Computed values

## Zr$_2$FeSi$_2$ [P4/mbm], (100) surface plane, thickness t = 12.3 Å
DFT-HSE06 results
density of states within about 0.2 eV of the Fermi level: 0.364 states/eV per atom

## Pt$_4$PdCu$_4$ [I4/mmm], (110) surface plane, thickness t = 11.3 Å
DFT-PBEsol results
density of states within about 0.2 eV of the Fermi level: 0.903 states/eV per atom

## hexagonal Laves phase YRu$_2$, (10$\bar{1}$0) surface plane, thickness t = 4.5 Å
DFT-r2SCAN results
density of states within about 0.2 eV of the Fermi level: 1.340 states/eV per atom

## BaSrPdGa [R3m], (11-20) surface, 6.7 Å film
DFT-PBEsol results
density of states within about 0.2 eV of the Fermi level: 0.973 states/eV per atom

## YRhZn [P$\bar{6}$2m], (10$\bar{1}$0) surface plane, thickness t = 12.2 Å
DFT-HSE06 results
remark: doubtful
density of states within about 0.2 eV of the Fermi level: 0.301 states/eV per atom

## TiRhCoZn [F-43m], (110) surface, 10.4 Å film
DFT (LDA) results
density of states within about 0.2 eV of the Fermi level: 0.597 states/eV per atom

## Hf$_2$Ta$_3$ [C2/m]
r²SCAN+rVV10+SOC results
density of states within about 0.2 eV of the Fermi level: 1.126 states/eV per atom

## Ni$_4$Au$_2$Sn$_7$, (001)-oriented film, thickness ≈ 8 Å, indices referred to the ordered cell, In substituted for the outermost Sn
OFR2 results
density of states within about 0.2 eV of the Fermi level: 0.617 states/eV per atom

## La$_4$As$_2$TeS [Imma], (110) surface plane, thickness t = 15.3 Å
DFT-r2SCAN results
density of states within about 0.2 eV of the Fermi level: 0.458 states/eV per atom

## PdAgS4 [P2/c], (010) surface, 3.9 Å film
N12 results
density of states within about 0.2 eV of the Fermi level: 0.423 states/eV per atom

## Ru$_4$Ir [R$\bar{3}$m], (10$\bar{1}$1) surface plane, thickness t = 9.2 Å
DFT-HSE06 results
density of states within about 0.2 eV of the Fermi level: 0.975 states/eV per atom

## CaMnFeSi2 [I-4m2], (100) surface, 7.7 Å film
DFT-HSE06 results
density of states within about 0.2 eV of the Fermi level: 0.353 states/eV per atom
largest spin moment on one atom: 3.808 μB

## HgSb$_2$ [I4$_1$/amd], (110) surface plane, thickness t = 6.2 Å
DFT (LDA) results
remark: doubtful
density of states within about 0.2 eV of the Fermi level: 0.716 states/eV per atom

## NbMo, (110)-oriented film, ca. 9 Å thick, outermost niobium exchanged for tungsten
BEEF-vdW results
remark: doubtful
density of states within about 0.2 eV of the Fermi level: 0.681 states/eV per atom

## BaPdIn [C2/m]
r²SCAN+rVV10 results
density of states within about 0.2 eV of the Fermi level: 0.613 states/eV per atom

## ZrAuIn [P63mc], (11-20) surface, 9.1 Å film
HISS results
density of states within about 0.2 eV of the Fermi level: 0.514 states/eV per atom

## PuOs2Si2 [I4/mmm], (100) surface, 8.2 Å film
DFT-r2SCAN results
density of states within about 0.2 eV of the Fermi level: 0.991 states/eV per atom
spin polarisation near the Fermi level: 39.88 %
largest spin moment on one atom: 5.180 μB

## Hf6Si2P [P-62m], (10-10) surface, 6.2 Å film
DFT-PBEsol results
density of states within about 0.2 eV of the Fermi level: 1.165 states/eV per atom

## ZrNbW$_2$N$_4$ [P$\bar{6}$m2], (11$\bar{2}$0) surface plane, thickness t = 5.9 Å
r²SCAN+SOC results
density of states within about 0.2 eV of the Fermi level: 0.551 states/eV per atom

## Ag$_2$Cu$_7$ [I4/mmm], (110) surface plane, thickness t = 3.9 Å
DFT-r2SCAN results
remark: doubtful
density of states within about 0.2 eV of the Fermi level: 0.301 states/eV per atom

## TiNb$_2$ [I4/mmm]
DFT-r2SCAN results
density of states within about 0.2 eV of the Fermi level: 1.743 states/eV per atom
mean Fermi velocity: 3.232 10⁵ m/s

## ZrMo$_3$C$_2$N$_2$ [C2/m], (010) surface plane, thickness t = 5.9 Å
DFT-HSE06 results
density of states within about 0.2 eV of the Fermi level: 0.425 states/eV per atom

## TiCoGa$_2$ [Cmcm]
DFT (LDA) results
density of states within about 0.2 eV of the Fermi level: 0.562 states/eV per atom

## TaTiSi2 [R-3m], (11-20) surface, 3.6 Å film
DFT-r2SCAN results
density of states within about 0.2 eV of the Fermi level: 0.559 states/eV per atom